Calculated properties

Compound & Space group & Case & Functional & Result \\
\hline
Mo1 S1 Se1 & - & nanosheet, in-plane uniaxial ε = +1.6%, ⊥ shortest lattice translation & GFN1-xTB (tight binding) & hole mass (harmonic mean over directions) 1.377 m_e; energy relative to the unstrained cell 1.872 meV/atom; uniaxial stress, positive in tension 1.152 N/m \\
Ag1 Nb1 & #123 & - & PET-OMAD-S (machine-learned potential) & energy of formation 0.23 eV per atom \\